| Formula | System | Theory | Remark | Result |
|---|---|---|---|---|
| bare amorphous InGaZnO4 | surface Zn atom (bonded to 3 O, and to C of the adsorbate; 1.6 Å below the adsorbate-free surface's top heavy atom) beside intact adsorbed InEt3, coverage 0.86 per nm² | r²SCAN ΔSCF on r²SCAN+rVV10 geometries | its lab check passed, but had no case like this; one small patch, and a learned potential made the glass; at best metastable, as a reacted form is lower | core-level Zn 2p3/2 binding-energy shift (relative to the substrate's own line) 0.14 eV; initial-state part of the Zn 2p3/2 shift (relative to the substrate's own line) 0.27 eV; final-state (screening) part of the Zn 2p3/2 shift (relative to the substrate's own line) -0.13 eV |
| wurtzite (B4) ZnO with a bare (10-10) surface | surface Zn atom (bonded to 2 O, and to 2 Cl of the adsorbate; 0.2 Å above the adsorbate-free surface's top heavy atom) beside the adsorbed product of the step MoO2Cl* → MoO2* + Cl* (earlier: MoO2Cl2 dissociates at its bond to Cl), coverage = 0.75/nm2 | HSE06 ΔSCF on r²SCAN+rVV10 geometries | its lab check passed, but had no case like this; the product may have lower forms | core-level Zn 2p3/2 binding-energy shift (relative to the substrate's own line) 1.08 eV |